First-principles data

Task: estimate the r2SCAN+D3(BJ) result for SrPtO3 [R-3].
Answer: effective mass of electrons 3.47 m₀

Q: What does DFT-LDA give for a 2D sheet of Ga$_5$InSe$_5$S [Cm] (number of layers: 2)?
A: The effective mass of electrons is 0.14 m₀.

Task: estimate the mBEEF result for Li$_6$AsSb [P$\bar{6}$m2].
Answer: effective mass of electrons 0.31 m₀

Task: estimate the r2SCAN meta-GGA result for CuAcTeO$_6$ [P312].
Answer: effective mass of electrons 1.50 m₀